beta-SiC, Cu_Si, 3C polytype, charge -2, spin 1/2, about C1 symmetry, nucleus: C with 3 Si at 1.81 to 1.84 Å and 1 Cu at 2.01 Å, 2.01 Å from the atom with the most spin
functional: DD-PBE0 on HSE06 geometries
isotropic ¹³C hyperfine coupling a: 32.9 MHz
axial ¹³C hyperfine coupling b (A∥ = a + 2b): 15.1 MHz
net spin on the atom (in its Voronoi cell): 0.154 electrons